Calculated properties

Formula; Symmetry; System; Theory; Result
cesium rubidium platinum telluride Cs3RbPtTe; Pmn21, orthorhombic; (011) face; r2SCAN+rVV10; γ_surf 0.34 J/m2
intermetallic MgPt2Sn3; I-42d, tetragonal; -; GGA-PBEsol; bulk modulus B 101 GPa
Be2GeTe4; I-4, tetragonal; neutral missing Ge atom; r2SCAN+rVV10; change in net magnetic moment per vacancy 0.00 Bohr magnetons
strontium calcium tungsten oxide SrCaW2O8; I-4, tetragonal; -; HSE; calculated min. direct gap 5.87 eV